α-cristobalite SiO2(101) surface with a single-silanol density of 4.9 nm⁻², reaction O-Si(SiCl3)Cl2* + NH3 → O-Si(SiCl3)Cl(NH2)* + HCl (co-reactant's ligand exchange; following O-H* + Si2Cl6 → O-Si(SiCl3)Cl2* + HCl; the grafted Si is bonded to one O of the surface; SiCl3 = trichlorosilyl), lateral cell area of 1.63 nm² | ωB97M-V//r2SCAN+rVV10 (remark: r2SCAN+rVV10 missed its lab check on barriers; the saddle covers only part of the step) | activation barrier (largest rise from a minimum to a saddle): 0.77 eV | transition-state energy (relative to the separated reactants): -0.09 eV
(110)-oriented silicon in which every top surface atom carries one F atom, etch step (*Si)(*SiF)2SiF + NH3(g) → (*Si)(*SiF)2Si(NH2) + HF(g) (NH3 replacing F), 1.25 nm² slab model | RPBE//r2SCAN+rVV10 (remark: r2SCAN+rVV10 missed its lab check on barriers) | activation barrier (from the adsorbed state): 1.03 eV | transition-state energy (relative to the separated reactants): 0.84 eV | reverse barrier (from an intermediate): 0.72 eV | overall barrier (largest rise from any state to a later one, desorption included): 1.03 eV
H/Ge(110) surface, H-covered everywhere but the reaction site, reaction Si(SiH3)4(g) → Si(SiH3)3* + SiH3* (dissociative adsorption) at two bonded surface atoms (bare Ge and bare Ge), lateral cell area of 1.36 nm² | HSE06-D3(BJ)//r2SCAN+rVV10 with a ωB97M-V cluster correction (remark: r2SCAN+rVV10 missed its lab check on barriers) | activation barrier (from the adsorbed state): 1.24 eV | transition-state energy (relative to the separated reactants): 0.49 eV | reverse barrier: 2.64 eV | overall barrier (largest rise from any state to a later one): 1.24 eV